DFT results

Q: What does DFT-LDA give for w-Zn0.67Mg0.33O with 2.08% S on the anion sublattice (no applied stress, one SQS realization with cell contents Zn32Mg16O47S) (remark: not checked against measurements)?
A: The k_t² is 12.2 %.

Q: What does RPBE//PBE0-D3(BJ) give for the gas-phase reaction WOF4 → WOF3 + F?
A: The reaction enthalpy Δ_rH at T = 298 K is 526.5 kJ mol⁻¹.

Task: estimate the TASK result for an As dangling bond (backed by one As, one Ga and one In) with S in place of the As near the interface of Al2O3 on As-terminated In0.5Ga0.5As(001) (in the In0.5Ga0.5As, 0.9 Å away from interface 1 with Al2O3, top (001) face, arsenic termination) (remark: one site in one model; shallow levels aren't counted; includes a wider rearrangement of the stack).
Answer: equilibrium charge state with E_F = E_VBM of In0.5Ga0.5As 0.00 e and stable charge state at the CBM of In0.5Ga0.5As -2 e

Task: estimate the r2SCAN meta-GGA result for an O atom (bonded to 2 Ga and 1 Zn at 1.83 to 2.06 Å) in low-density a-InGaZnO4 model with ρ = 5.24 g·cm⁻³ (quenched structure 4, no defects) (remark: such values missed their lab check; a learned potential made the glass).
Answer: ¹⁷O quadrupole coupling C_Q (eQV_zz/h) 4.43 MHz and quadrupole asymmetry parameter η 0.42

Task: estimate the PBEsol on r²SCAN geometries result for vacancy-assisted Sn migration in TiAlN2 in I41/amd (atomically ordered alloy, impurity substituting for nitrogen and paired with a vacant nitrogen site) (remark: the same calculation in r2SCAN missed its lab check).
Answer: E_a for diffusion at constant c_v 2.18 eV

Q: What does r²SCAN ΔSCF give for O on P's site next to a vacancy of In in zinc-blende InP in F-43m (charge -2, atom: In with 1 O at 2.17 Å and 3 P at 2.58 Å, 2.2 Å from the defect) (remark: such values missed their lab check, which had only other elements; one k-point can split like atoms by about 0.3 eV)?
A: The In 3d core-level shift relative to the perfect crystal is -0.14 eV, the initial-state In 3d binding-energy shift with respect to the pristine crystal is -0.30 eV and the core-hole screening component of the indium 3d XPS chemical shift vs. the defect-free crystal is 0.16 eV.

Q: What does HSE06-D3(BJ)//r²SCAN+rVV10 give for the reaction Ga* + 3 F* + 2 Hhfac(g) → Ga vacancy + GaF(hfac)2(g) + 2 HF(g) at a top Ga atom (originally bonded to 3 F and 2 O) on fluorinated β-Ga2O3(010), with 11.6 F per nm² (1.37 nm² cell) (remark: r2SCAN+rVV10 missed its lab check on which materials etch; the surface is metastable, as it has a lower form)?
A: The overall energy of reaction per atom etched is 3.36 eV.

Task: estimate the transition-state theory on r²SCAN+rVV10 result for the reaction Si3H8(g) → Si2H5* + SiH3* (dissociative adsorption) at two top atoms that surface each other across a trough (bare Si and bare Si) on otherwise H-saturated Si(110) (1.25 nm² surface cell) (remark: this method missed its lab check on barriers).
Answer: log10[k(400 °C)/s⁻¹], starting from the adsorbed state 9.8, log10[k(600 °C)/s⁻¹], starting from the adsorbed state 10.5, log10[k(800 °C)/s⁻¹], starting from the adsorbed state 11.0 and log10[k(1000 °C)/s⁻¹], starting from the adsorbed state 11.3

Q: What does r²SCAN-D4//ωB97X-D3(BJ) give for the H⁻ + N2H⁺ ion-pair channel of gas-phase N2H2 under electron impact (parent molecule: diazene) (remark: not checked against measurements)?
A: The E_th (thermochemical, 0 K) is 10.28 eV.

Q: What does DFT (PBEsol) give for the Σ9 (114)[1-10] symmetric tilt grain boundary in diamond-cubic C (remark: not checked against measurements; a lower structure may exist)?
A: The work of separation, W_sep is 8.12 J/m^2.

Task: estimate the ωB97X-D3(BJ) result for the reactant complex of the gas-phase addition Mo((CH3)3CN)2(N(CH3)2)2 + H2O → Mo((CH3)3CNH)((CH3)3CN)(N(CH3)2)2(OH) (total electron spin 0).
Answer: length of the H–O bond that is cleaved in the reaction 0.98 angstrom, MBO(H–O) for the bond broken during the reaction 0.95, Mo–O separation for the bond created by the reaction 3.70 angstrom, molybdenum-oxygen bond order from Mayer analysis for the bond that the reaction forms 0.08, H–N separation for the bond created by the reaction 3.10 angstrom and hydrogen-nitrogen bond order from Mayer analysis for the bond that the reaction forms 0.00

Task: estimate the PBEsol + dilute-defect thermodynamics result for Lu substituting for Al and paired with an Al self-interstitial in Al2Lu in Fd-3m (lowest-energy configuration found) (remark: not checked against measurements).
Answer: Arrhenius formation energy at 300 °C at exact stoichiometry 4.59 eV, Arrhenius formation energy at 300 °C in Al-rich material (0.2 at.% excess Al) 5.59 eV and Arrhenius formation energy at 300 °C in Lu-rich material (0.2 at.% excess Lu) 3.59 eV

Task: estimate the harmonic transition-state theory on optB88-vdW//rev-vdW-DF2 result for the reaction hfac* → CHC(CF3)O* + CF3CO* on Rh(111) (hfac: hexafluoroacetylacetonate) (remark: the same calculation in rev-vdW-DF2 missed its lab check on barriers).
Answer: base-10 logarithm of the forward reaction rate constant in s⁻¹ at 200 °C 5.8, base-10 logarithm of the forward reaction rate constant in s⁻¹ at 300 °C 7.2, base-10 logarithm of the forward reaction rate constant in s⁻¹ at 400 °C 8.2 and log10 of the reverse rate coefficient in s⁻¹ per surface site at 300 °C, for unit coverages of the reacting species 6.0

Task: estimate the r2SCAN meta-GGA result for oxygen trapped by the silicon vacancy in Ni2Si in Pnma (O coordination: 1 Si + 4 Ni).
Answer: net Bader charge of oxygen -1.35 e and oxygen atomic volume V from Bader partitioning 9.4 Å3

Task: estimate the LAK on r²SCAN geometries result for an O atom (neighbours Ga at 1.84 Å (which has 3 O), Ga at 1.84 Å (4 O), Zn at 1.98 Å (4 O); 2.98 Å from the defect) at an O vacancy (charge +1; the missing O was bonded to 1 Ga and 2 Zn; nearest metals Ga at 1.7 Å, Zn at 2.0 Å, Zn at 2.1 Å, Zn at 2.9 Å and Zn at 3.8 Å) in amorphous Ga-Zn oxide (Ga:Zn = 1:1) (remark: a learned potential made the glass; this form is never the stable one in HSE06).
Answer: s-projected atomic spin population (PAW sphere) 0.006 electrons and α minus β p-electron population in the atom's PAW sphere 0.058 electrons

Task: estimate the rev-vdW-DF2//r²SCAN+rVV10 result for H2O adsorbed on bare AlN(10-10) (coverage 1.08 per nm², reacted: split into OH (on Al) and H (on N), 1 O-H bond opened) (remark: not checked against measurements).
Answer: energy of reactive adsorption from the gas phase, negative for exothermic adsorption -2.93 eV

Q: What does transition-state theory on r²SCAN+rVV10 (no better than guessing on published processes) give for the initial uptake of bis(ethylcyclopentadienyl)ruthenium after the inhibitor bis(dimethylamino)dimethylsilane (100 Pa; a layer with a one-molecule gap in each cell wherever it stays, which leaves SiOCH with none) on adsorbate-free Mo(110) against model SiOCH (methylated a-SiO2, 2.8 Si-bound CH3 and 1.4 OH per square nanometre) (at 10 Pa precursor) (remark: this method missed its lab check on sticking probabilities; first steps on ideal surfaces, not a film's selectivity; one patch of a glass that a learned potential made; the limits are for a further step that takes 1 s or no time; the slab may have a lower form; this approach missed its lab check on selectivity; uptake on Mo(110) may be too high; uptake on SiOCH may be too high)?
A: The lower limit of log10 of the uptake-rate ratio Mo(110)/SiOCH at 150 °C is 18.8 and the upper end of the range of log10(rate on Mo(110) / rate on SiOCH) for uptake at 150 °C is 22.8.

Q: What does r2SCAN meta-GGA give for a Ga atom (neighbours O at 1.85, 1.86 and 1.93 Å; H at 1.54 Å; nearest metal Ga at 2.86 Å; 1.54 Å from the defect) at interstitial H (charge -1; as H on metal; nearest metals Ga at 1.5 Å, Ga at 2.7 Å, In at 2.8 Å, Ga at 3.0 Å and Ga at 3.0 Å) in amorphous In-Ga-Zn-O (In:Ga:Zn = 1:2:1) (remark: such values missed their lab check; a learned potential made the glass; usually not the lowest form at this charge; includes a lasting rearrangement of the glass)?
A: The ⁷¹Ga quadrupolar coupling constant C_Q is 24.1 MHz and the quadrupole asymmetry parameter η is 0.71.

Task: estimate the HSE06 hybrid DFT result for B in an interstitial position (B_{i}) in zinc-blende Si0.5Ge0.5 in F-43m (an ordered alloy, charge 0, spin 1/2, about Cs symmetry, nucleus: Ge with 4 Si at 2.41 to 2.47 Å, 3.47 Å from the atom with the most spin) (remark: this charge is never the stable one; the isotropic part lacks core polarization).
Answer: ⁷³Ge isotropic HF parameter a -23.1 MHz and uniaxial part (A∥ − A_iso)/2 of the Ge-73 hyperfine tensor 0.72 MHz

Task: estimate the harmonic transition-state theory on rev-vdW-DF2 result for the reaction MoCp(NH)* + H* → Mo(NH)* + CpH* on Mo/N-terminated β-Mo2N(001) (remark: this method missed its lab check on barriers; the program warned about an electronic state; the saddle is only one stage's, and another may be higher; the barrier may be too low, as DFT didn't follow the whole path; DFT didn't follow the whole path; the saddle is mainly another motion than the bond's breaking).
Answer: log10 of the reverse rate coefficient in s⁻¹ per surface site at 300 °C, for unit coverages of the reacting species 2.1

Task: estimate the r²SCAN with HSE06 band edges result for As in an interstitial position (As_{i}) in bixbyite In2O3 (at the chemical-potential limit giving the lowest formation energy, Δμ(As) = 0 eV (elemental reference)) (remark: a lower state may be missing; an unsure finite-size correction; not checked against measurements).
Answer: formation energy in the +5 charge state with the Fermi level at the valence band maximum -4.41 eV, formation energy in the +4 charge state with the Fermi level at the valence band maximum -3.64 eV, formation energy in the +3 charge state with the Fermi level at the valence band maximum -3.26 eV and formation energy with the Fermi level at midgap 0.65 eV

Task: estimate the scalar-relativistic LDA result for an isolated system of one neutral titanium atom and one neutral iridium atom (lowest-energy electronic solution found, vs. two non-interacting atoms) (remark: not checked against measurements; lacks spin-orbit coupling, which matters here).
Answer: interatomic potential at 1 Å 127.9 eV, interatomic potential at 1.1 Å 73.54 eV, interatomic potential at 1.2 Å 40.40 eV, interatomic potential at 1.3 Å 20.03 eV, interatomic potential at 1.4 Å 7.559 eV and interatomic potential at 1.5 Å 0.147 eV

Task: estimate the rev-vdW-DF2 result for one C atom filling a single Si vacancy 1.9 Å beneath the Co/Si-terminated (110) facet of CoSi2.
Answer: h_C above the clean-surface top atomic plane -2.43 angstrom, off-centre displacement of the carbon atom 0.67 angstrom, shortest d(C–Co) 1.85 angstrom, Bader effective charge of C -0.77 e and maximum atomic displacement d_max in the host 1.10 angstrom

Q: What does transition-state theory on optB88-vdW//r²SCAN+rVV10 give for HfCl4 adsorbed on a full inhibitor layer of butylphosphonic acid (bound by BuPO3H2 + OH* → PC4H10O3* + H2O; 4.5 per nm²) on m-ZrO2(-111) hydroxylated with 4.5 bridging OH nm⁻² (1.33 nm² supercell) (remark: not checked against measurements; the reference layer relaxed to a lower form; with estimated vibrations)?
A: The activation energy for molecular desorption from the Arrhenius equation at 250 °C is 1.27 eV, the log10(k_des/s⁻¹) for molecular desorption at 150 °C is 2.1, the log10(k_des/s⁻¹) for molecular desorption at 250 °C is 5.0 and the log10(k_des/s⁻¹) for molecular desorption at 350 °C is 7.0.

Task: estimate the binary-encounter-Bethe (BEB) theory on Hartree-Fock orbitals with an ωB97M-V threshold result for gaseous GeN (name: germanium mononitride) (remark: not checked against measurements).
Answer: total ionization cross section at an incident electron energy of 70 eV 4.95 Å², total ionization cross section at an incident electron energy of 100 eV 4.68 Å², total ionization cross section at an incident electron energy of 200 eV 3.57 Å², total ionization cross section at an incident electron energy of 500 eV 2.04 Å² and total ionization cross section at an incident electron energy of 1000 eV 1.22 Å²

Q: What does HSE06 on r²SCAN geometries give for an extra Ru atom in organosilicate glass (SiCOH) with CH2 as a quarter of its bridges (q = -1, midgap Fermi level, mean over the most stable site in each supercell) (remark: not checked against measurements; the glass is a bond-switching model)?
A: The insertion energy relative to an isolated Ru atom is 0.08 eV.

Q: What does transition-state theory on RPBE with r²SCAN+rVV10's prefactor give for a single W adatom on one layer of pseudomorphic Rh on Ru(0001) (remark: not checked against measurements; the added element's arrangement is assumed)?
A: The site-to-site jump frequency per path along the easiest direction at 25 °C is 1900 s⁻¹, the site-to-site jump frequency per path along the easiest direction at 100 °C is 140000 s⁻¹, the site-to-site jump frequency per path along the easiest direction at 250 °C is 1.7e+07 s⁻¹ and the site-to-site jump frequency per path along the easiest direction at 400 °C is 2.5e+08 s⁻¹.

Task: estimate the rev-vdW-DF2//r²SCAN+rVV10 result for SiH3(NiPr2) on a β-Si3N4(0001) substrate with NH2 and NH areal densities of 6.0 and 6.0 nm⁻², respectively (not dissociated, surface concentration 0.67E14 cm-2) (remark: not checked against measurements).
Answer: adsorption energy, negative when adsorption is favourable -0.45 eV

Task: estimate the r²SCAN+rVV10//rev-vdW-DF2 result for surface decomposition of AlHCl* to AlCl* + H* on the Al termination of θ-CuAl2(001) (remark: the same calculation in rev-vdW-DF2 missed its lab check).
Answer: activation energy (E_a) relative to the adsorbed reactant state 0.63 eV

Q: What does LAK give for Au2PbP2 in Cmcm (r2SCAN structure, axes a < c < b)?
A: The G/A (ballistic) across (111) is 0.523 ×10¹⁵ S/m².

Q: What does RPBE-D3//r²SCAN+rVV10 give for NH2 adsorbate on a substrate-free MoS2 monolayer (not dissociated, surface concentration 0.72E14 cm-2) (remark: not checked against measurements)?
A: The adsorption energy, negative when adsorption is favourable is -0.19 eV.

Task: estimate the transition-state theory on optB88-vdW//r²SCAN+rVV10 result for the reaction [C4H9O3P]H* + Hf(MeCp)2Me(OMe) → [C4H9O3P]Hf(MeCp)2(OMe)* + CH4 (Hf(MeCp)2Me(OMe) = methoxo(methyl)bis(methylcyclopentadienyl)hafnium) at a full inhibitor layer of butylphosphonic acid (bound by BuPO3H2 + OH* → PC4H10O3* + H2O; 3.4 per nm²) on amorphous SiO2 with 4.1 OH per nm² (1.45 nm² cell, gas at 10 Pa) (remark: not checked against measurements; a spectator ligand has slipped on or left its metal; from a constrained structure, not a true saddle; one patch of a glass that a learned potential made; the slab has a lower form; the top may be a constrained point on the way into the layer; with estimated vibrations).
Answer: base-10 logarithm of the reverse rate coefficient in s⁻¹ at 250 °C -13.8